| formula | space group | case | method | remark | result | observed |
|---|---|---|---|---|---|---|
| Zn₅MgO₆ | Cm, no. 8 | iron substituting for zinc (site 3 of 5), 6.67% Fe doping | DFT (PBE) | doubtful: the moment doesn't fit the electron count, so bands are partly filled on this k-mesh | M_tot per cell 4.518 Bohr magnetons; maximum spin magnetic moment on a single atom 3.390 Bohr magnetons | - |
| PtIrGe₂(100) slab | Pmn2₁, no. 31 | film 3.7 angstroms in thickness | DFT (PBE) | - | work function Φ 4.73 eV | - |
| marcasite FeTe₂(010) slab | - | film 12.2 angstroms in thickness | PET-OMat-S (machine-learned potential) | - | specific surface energy 0.67 J/m2 | - |
| MgZnO2 | R3m | (11-20) surface, 9.7 Å film | DFT (PBEsol) | - | electron affinity χ 3.69 eV | - |
| NbHfC₂(112̄0) slab | P6̄m2, no. 187 | film 4.8 angstroms in thickness | DFT (PBE) | - | specific surface energy 3.26 J/m2 | - |
| wurtzite AlN(101̄0) slab | - | film 8.1 angstroms in thickness | DFT-LDA | doubtful: it includes the strain energy of another functional's geometry | specific surface energy 2.42 J/m2 | - |
| Sn₂SiGe₃ | P3m1, no. 156 | indium substituting for tin (next to 3 Ge and 1 Si), substitution level 1/8 | DFT-LDA | - | substitution energy E_sub 0.40 eV | - |
| sulvanite-type VCu₃Se₄ | - | - | DFT (PBE) | - | theoretical density 5.137 g/cm3; mean NN distance 2.387 Å; a 5.648 Å; average nearest-neighbor distance around Se (CN = 4) 2.407 Å | a = 5.569 Å (sulvanite type) |